{"compound": "Sr2ZrTiO6", "space_group": "P4/mmm", "method": "PBE", "density [g/cm³]": 5.099, "mean distance to the nearest neighbour [Å]": 2.164, "mean distance from Ti to its 6 nearest neighbours [Å]": 1.987, "mean distance from Zr to its 6 nearest neighbours [Å]": 2.071}
{"compound": "HfSnSiGeO8", "space_group": "Imm2", "method": "PBE", "density [g/cm³]": 6.741, "mean distance to the nearest neighbour [Å]": 1.888, "mean distance from Sn to its 6 nearest neighbours [Å]": 2.074, "mean distance from Hf to its 6 nearest neighbours [Å]": 2.074}
{"compound": "CrNi2S4", "space_group": "Fd-3m", "method": "PBEsol", "density [g/cm³]": 4.819, "mean distance to the nearest neighbour [Å]": 2.171, "lattice constant a [Å]": 9.362, "mean distance from Cr to its 4 nearest neighbours [Å]": 2.126}
{"compound": "SrLa2In", "space_group": "Fm-3m", "method": "PBE", "density [g/cm³]": 5.693, "mean distance to the nearest neighbour [Å]": 3.570, "lattice constant a [Å]": 8.244, "mean distance from Sr to its 8 nearest neighbours [Å]": 3.570, "mean distance from La to its 8 nearest neighbours [Å]": 3.570}
{"compound": "SnSi7", "space_group": "#215", "method": "PBE", "density [g/cm³]": 2.963, "mean distance to the nearest neighbour [Å]": 2.413, "lattice constant a [Å]": 5.612, "mean distance from Si to its 4 nearest neighbours [Å]": 2.415, "mean distance from Sn to its 4 nearest neighbours [Å]": 2.546}
{"compound": "AlInCs2Br4Cl2", "space_group": "#139", "method": "PBEsol", "density [g/cm³]": 4.020, "mean distance to the nearest neighbour [Å]": 2.772, "lattice constant a [Å]": 7.901, "lattice constant c [Å]": 10.56, "mean distance from Br to its nearest neighbour [Å]": 2.531, "mean distance from Cl to its nearest neighbour [Å]": 2.305}
{"compound": "ZnCa3F8", "space_group": "#221", "method": "r²SCAN", "density [g/cm³]": 3.708, "mean distance to the nearest neighbour [Å]": 2.258, "lattice constant a [Å]": 5.327, "mean distance from Ca to its 8 nearest neighbours [Å]": 2.332, "mean distance from Zn to its 8 nearest neighbours [Å]": 2.233}
{"compound": "Cd3Br2Cl4", "space_group": "#2", "method": "PBE+D3(BJ)", "density [g/cm³]": 4.424, "mean distance to the nearest neighbour [Å]": 2.678, "lattice constant a [Å]": 6.493, "lattice constant b [Å]": 6.751, "lattice constant c [Å]": 6.757, "mean distance from Cl to its 3 nearest neighbours [Å]": 2.664}